1. CaBi2O6 [P42/mnm, No. 136]: r2SCAN theoretical SOC-corrected minimum direct gap 0.12 eV
2. Ag2Si2O5 [Pbcn, No. 60]: r2SCAN formation energy relative to the convex hull 40 meV atom⁻¹, E_coh 5.28 eV atom⁻¹, density 4.63 g/cc
3. Sc3TlB [Pm-3m]: r2SCAN ħω_ph at 50% of cumulative ρ(77 K) 14 meV
4. AgCu2F6 [C2/m, No. 12]: r2SCAN one-dimensional r.m.s. amplitude of vibration of silver atoms at 298 K 0.105 angstrom, one-dimensional r.m.s. amplitude of vibration of copper atoms at 298 K 0.102 angstrom, one-dimensional r.m.s. amplitude of vibration of fluorine atoms at 298 K 0.132 angstrom
5. Bi2CuFeO6 [R3, No. 146]: r2SCAN+U and HSE06 static k value 43.9
6. BaSr2F8 [Immm, No. 71]: r2SCAN (remark: has imaginary modes; may be too low, without LO-TO splitting) frequency of the highest phonon mode 402 cm-1
7. RbLaMo2O8 [P4/nnc, No. 126], 600 K: r2SCAN frequency ω at which the normalized cumulative κL of 100 nm grains reaches 50% 54 cm-1, frequency ω at which the normalized cumulative κL of 100 nm grains reaches 90% 208 cm-1
8. SrLaAl3O7 [Cmm2, No. 35], conduction electrons: r2SCAN+SOC thermoelectric power at 300 K and a carrier density of 1e+18 cm⁻³ -404 μV/K, thermoelectric power at 300 K and a carrier density of 1e+19 cm⁻³ -213 μV/K, thermoelectric power at 300 K and a carrier density of 1e+20 cm⁻³ -69 μV/K, thermoelectric power at 300 K and a carrier density of 1e+21 cm⁻³ 28 μV/K
9. CdAl4Sb4S [R3m, No. 160], p-type carriers: r2SCAN+SOC (remark: The undoped crystal's own electrons and holes change the coefficient by 10 μV/K or more up to 10¹⁸ per cm³ at 900 K, and the second set's often at heavier doping and lower temperature too. Those values hang on the gap, and on giving electrons and holes the same relaxation time. r2SCAN usually makes a gap too narrow. HSE06 gives these bands a gap of 1.14 eV) peak τ-scaled power factor σS²/τ at 300 K 3.3 ×10¹⁰ W/(m K² s), peak τ-scaled power factor σS²/τ at 600 K 9.4 ×10¹⁰ W/(m K² s), peak τ-scaled power factor σS²/τ at 900 K 17 ×10¹⁰ W/(m K² s)
10. TiRhSn [Cm, No. 8]: r2SCAN Sn a-axis RMS displacement at 298 K 0.073 angstrom, b-axis RMS displacement of Sn at 298 K 0.068 angstrom, rms vibrational amplitude of tin in the c direction at 298 K 0.078 angstrom
11. CaAu5 [F-43m, No. 216]: r2SCAN frequency of the highest phonon mode 218 cm-1, ⟨ωph⟩ 89 cm-1, θD (from mean phonon frequency) 172 K, largest frequency gap in the phonon band structure 22 cm-1, E_ZPE 16.6 meV atom⁻¹, constant-volume specific heat capacity at 298 K 0.143 J/g·K
12. BeSiSb2 [I-42d, No. 122]: HSE06+SOC σ/τ at zero doping and T = 600 K 0.0037 ×10¹⁸ per Ω m s, σ/τ at zero doping and T = 900 K 0.076 ×10¹⁸ per Ω m s